Simulation summary

amorphous phase of In-Ga-Zn-O with 1:3:2 cation stoichiometry, Zn atom (bonded to 4 O; to 5 O without the defect; 2.35 Å from the defect) at an O vacancy (charge +2; the missing O was bonded to 3 Ga and 1 Zn; nearest metals Ga at 2.1 Å, Ga at 2.3 Å, Ga at 2.3 Å, Zn at 2.4 Å and Ga at 3.0 Å); LAK on r²SCAN geometries (remark: such values missed their lab check; a learned potential made the glass); ⁶⁷Zn NQCC (C_Q): 19.2 MHz
indium zinc oxide (amorphous, 2 In per 1 Zn), Zn atom (bonded to 4 O at 1.92 to 1.99 Å), quenched sample no. 4, free of defects; HSE06 on r²SCAN geometries (remark: such values missed their lab check; a learned potential made the glass); ⁶⁷Zn NQCC (C_Q): -8.6 MHz
amorphous phase of In-Ga-Zn-O with 1:1:4 cation stoichiometry, Zn atom (bonded to 4 O; 3.41 Å from the defect) at interstitial H (charge +1; as a hydroxyl; nearest metals Zn at 2.4 Å, In at 2.5 Å, Zn at 2.5 Å, In at 2.6 Å and Zn at 2.7 Å); r2SCAN meta-GGA (remark: such values missed their lab check; a learned potential made the glass; includes a lasting rearrangement of the glass); ⁶⁷Zn NQCC (C_Q): -8.8 MHz; EFG tensor asymmetry: 0.81
amorphous In-Zn oxide (In:Zn = 1:2), Zn atom (bonded to 4 O at 1.94 to 2.01 Å) (the higher in coupling of 2 such), defect-free, quenched sample 7; HSE06 on r²SCAN geometries (remark: such values missed their lab check; a learned potential made the glass); ⁶⁷Zn NQCC (C_Q): -15.9 MHz
amorphous In-Ga-Zn oxide (In:Ga:Zn = 2:3:1), Zn atom (bonded to 4 O; 3.28 Å from the defect) at interstitial H (charge -1; as H on metal; nearest metals Ga at 1.7 Å, In at 1.9 Å, Ga at 2.8 Å, Ga at 3.0 Å and Ga at 3.0 Å); r2SCAN meta-GGA (remark: such values missed their lab check; a learned potential made the glass; usually not the lowest form at this charge; the sign means little, as η is near 1); ⁶⁷Zn NQCC (C_Q): 20.0 MHz; EFG tensor asymmetry: 0.96
gallium zinc oxide (amorphous, 1 Ga per 1 Zn), Zn atom (bonded to 4 O at 1.85 to 2.03 Å), quenched sample no. 7, free of defects; HSE06 on r²SCAN geometries (remark: such values missed their lab check; a learned potential made the glass); ⁶⁷Zn NQCC (C_Q): -24.5 MHz
gallium zinc oxide (amorphous, 1 Ga per 5 Zn), Zn atom (neighbours O at 1.89, 2.00, 2.01 and 2.14 Å; nearest metal Ga at 2.97 Å; 2.6 Å from the defect) at interstitial H (charge +1; as a hydroxyl; nearest metals Zn at 2.6 Å, Zn at 2.6 Å, Zn at 2.7 Å, Zn at 3.1 Å and Ga at 3.4 Å); r2SCAN meta-GGA (remark: such values missed their lab check; a learned potential made the glass; includes a lasting rearrangement of the glass; the sign means little, as η is near 1); ⁶⁷Zn NQCC (C_Q): 22.1 MHz; EFG tensor asymmetry: 0.92
indium zinc oxide (amorphous, 1 In per 3 Zn), Zn atom (bonded to 4 O; 2.75 Å from the defect) at interstitial H (charge -1; as a hydroxyl; nearest metals Zn at 2.3 Å, Zn at 2.4 Å, Zn at 2.4 Å, In at 2.7 Å and Zn at 2.8 Å); HSE06 on r²SCAN geometries (remark: such values missed their lab check; a learned potential made the glass; it may ionize in a larger cell; metals trap two of the electrons, and in HSE06 such forms are almost never as stable as charge +1; includes a lasting rearrangement of the glass); ⁶⁷Zn NQCC (C_Q): -7.3 MHz